Calculated properties

| compound | symmetry | case | method | strain component in the direction normal to (001) [%] |
|---|---|---|---|---|
| SnGeO2 | P4/nmm | +1.5% biaxial strain in the (001) plane | rev-vdW-DF2 | -0.861 |
| Cd1 Cl6 Cs2 Pb1 | P4/mmm, no. 123 | +1% (001) biaxial strain | DFT (PBEsol) | -0.402 |
| Co7 Mn1 | P4/mmm, no. 123 | +3% (001) biaxial strain | DFT (PBEsol) | -4.099 |
| CuBS2 | I-42d | +2.4% biaxial strain in the (001) plane | DFT (PBEsol) | -2.657 |
| Br4 F2 Mg3 | I4/mmm, no. 139 | -1.2% (001) biaxial strain | DFT (PBEsol) | 0.189 |
| Fe3Co2Mn | P4/mmm | -1% biaxial strain in the (001) plane | DFT (PBE) | 1.170 |
| Al1 As1 Co2 La2 | P4mm, no. 99 | +1.5% (001) biaxial strain | DFT (PBE) | -1.627 |
| Ge1 Mo1 Si1 | I4mm, no. 107 | -1% (001) biaxial strain | DFT (PBEsol) | 0.460 |
| Pt2Ni2GeSi3 | P4mm | -1% biaxial strain in the (001) plane | DFT (PBE) | 0.787 |
| Ge1 Sc2 Se2 Te2 | I-4m2, no. 119 | -0.75% (001) biaxial strain | DFT (PBEsol) | 0.145 |
| Hf1 O6 Sr2 Ti1 | P4/mmm, no. 123 | -2% (001) biaxial strain | DFT (PBEsol) | 1.052 |
| Ag3 Cu1 Ni2 Sn2 | P-4m2, no. 115 | +0.8% (001) biaxial strain | DFT (PBEsol) | -1.362 |
| Ba2 O1 Pb1 Sr1 | P4/mmm, no. 123 | +3.6% (001) biaxial strain | DFT (PBE) | -2.729 |
| Pb3 Sn1 Te4 | P4/mmm, no. 123 | -2.4% (001) biaxial strain | DFT (PBE) | 0.155 |
| C1 Mo1 Ti1 | I-4m2, no. 119 | -1% (001) biaxial strain | DFT (PBE) | 0.887 |
| Co5 Pt1 Ti4 | P4/mmm, no. 123 | +3% (001) biaxial strain | DFT (PBE) | -2.467 |